Simulation summary

Task: estimate the r2SCAN+U result for orthorhombic Ca4Mn2Al2O11 (calcium manganese aluminum oxide) (Fmmm, no. 69).
Answer: average partial charge on calcium by Bader partitioning 1.59 e, average partial charge on manganese by Bader partitioning 2.00 e, average partial charge on aluminum by Bader partitioning 2.57 e and average partial charge on oxygen by Bader partitioning -1.41 e

Task: estimate the r2SCAN+U result for triclinic KInPuCl5 (potassium indium plutonium chloride) (P-1, no. 2).
Answer: average partial charge on potassium by Bader partitioning 0.88 e, average partial charge on indium by Bader partitioning 0.80 e, average partial charge on plutonium by Bader partitioning 2.06 e and average partial charge on chlorine by Bader partitioning -0.75 e

Task: estimate the DFT (r2SCAN) result for V6RuIr (Amm2).
Answer: average partial charge on vanadium by Bader partitioning 0.60 e, average partial charge on ruthenium by Bader partitioning -1.50 e and average partial charge on iridium by Bader partitioning -2.11 e

Q: What does DFT (r2SCAN) give for hexagonal MnPdCu6 intermetallic (P-6m2, no. 187)?
A: The average partial charge on manganese by Bader partitioning is 0.72 e, the average partial charge on palladium by Bader partitioning is -0.40 e and the average partial charge on copper by Bader partitioning is -0.05 e.

Q: What does DFT (r2SCAN) give for Pd5AlSb (P4/mmm)?
A: The average partial charge on palladium by Bader partitioning is -0.46 e, the average partial charge on aluminum by Bader partitioning is 1.73 e and the average partial charge on antimony by Bader partitioning is 0.56 e.

Task: estimate the DFT (r2SCAN) result for hexagonal Gd3Au7Sn3 intermetallic (P63/m, no. 176).
Answer: average partial charge on gadolinium by Bader partitioning 1.70 e, average partial charge on gold by Bader partitioning -0.82 e and average partial charge on tin by Bader partitioning 0.22 e

Task: estimate the r2SCAN+U+rVV10 result for monoclinic CsMnICl6 (C2, no. 5).
Answer: average partial charge on cesium by Bader partitioning 0.88 e, average partial charge on manganese by Bader partitioning 1.59 e, average partial charge on iodine by Bader partitioning 0.76 e and average partial charge on chlorine by Bader partitioning -0.54 e

Q: What does DFT (r2SCAN) give for triclinic potassium tetrasilicate (P-1, no. 2)?
A: The average partial charge on potassium by Bader partitioning is 0.88 e, the average partial charge on silicon by Bader partitioning is 3.34 e and the average partial charge on oxygen by Bader partitioning is -1.68 e.

Task: estimate the r2SCAN+rVV10 result for orthorhombic RbPbIn2Br5 (rubidium lead indium bromide) (Cmc21, no. 36).
Answer: average partial charge on rubidium by Bader partitioning 0.85 e, average partial charge on lead by Bader partitioning 1.19 e, average partial charge on indium by Bader partitioning 0.72 e and average partial charge on bromine by Bader partitioning -0.70 e

Task: estimate the DFT (r2SCAN) result for orthorhombic YNi4Ga intermetallic (Cmmm, no. 65).
Answer: average partial charge on yttrium by Bader partitioning 1.71 e, average partial charge on nickel by Bader partitioning -0.44 e and average partial charge on gallium by Bader partitioning 0.03 e

Task: estimate the DFT (r2SCAN) result for cubic SrMnAl3 intermetallic (Pm-3m, no. 221).
Answer: average partial charge on strontium by Bader partitioning 1.30 e, average partial charge on manganese by Bader partitioning -3.53 e and average partial charge on aluminum by Bader partitioning 0.74 e

Task: estimate the r2SCAN+U result for monoclinic Cs4Np3Si4O17 (C2/m, no. 12).
Answer: average partial charge on cesium by Bader partitioning 0.89 e, average partial charge on neptunium by Bader partitioning 2.76 e, average partial charge on silicon by Bader partitioning 3.31 e and average partial charge on oxygen by Bader partitioning -1.48 e

Task: estimate the DFT (r2SCAN) result for orthorhombic Mg2RhB6 (magnesium rhodium boride) (Pbam, no. 55).
Answer: average partial charge on magnesium by Bader partitioning 1.71 e, average partial charge on rhodium by Bader partitioning -0.20 e and average partial charge on boron by Bader partitioning -0.54 e

Task: estimate the DFT (r2SCAN) result for orthorhombic lithium aluminum selenide (Pna21, no. 33).
Answer: average partial charge on lithium by Bader partitioning 0.88 e, average partial charge on aluminum by Bader partitioning 2.24 e and average partial charge on selenium by Bader partitioning -1.56 e

Q: What does DFT (r2SCAN) give for tetragonal CaLa2MgNi intermetallic (P4/mmm, no. 123)?
A: The average partial charge on calcium by Bader partitioning is 0.90 e, the average partial charge on lanthanum by Bader partitioning is 0.56 e, the average partial charge on magnesium by Bader partitioning is 0.69 e and the average partial charge on nickel by Bader partitioning is -2.58 e.

Task: estimate the DFT (r2SCAN) result for tetragonal Zr9Ni11 intermetallic (I4/m, no. 87).
Answer: average partial charge on zirconium by Bader partitioning 1.48 e and average partial charge on nickel by Bader partitioning -1.21 e